Q: What does DFT-r2SCAN give for Sr4ZnGa3 (Imm2)?
A: The spectral width of the hyperbolic regime is 0.00 eV and the absorptive part ε2 of the interband dielectric function averaged from 800 to 2500 nm is 22.

Task: estimate the DFT-r2SCAN result for MnCoRuSb (F-43m).
Answer: CIELAB lightness 75, CIELAB a* -4, CIELAB yellow-blue coordinate b* -2 and metric chroma C*ab 4

Q: What does DFT-r2SCAN give for BaCu3 (Pmmn, No. 59)?
A: The average QTAIM atomic volume of Ba is 29.9 Å³ and the average QTAIM atomic volume of Cu is 18.4 Å³.

Q: What does DFT-r2SCAN give for Mg2Ag3Ga8 (C2/m, No. 12)?
A: The interband ε2 at 0.5 eV is 131, the interband ε2 at 0.75 eV is 83, the interband ε2 at 1 eV is 67, the interband ε2 at 1.25 eV is 55, the interband ε2 at 1.5 eV is 39 and the interband ε2 at 2 eV is 29.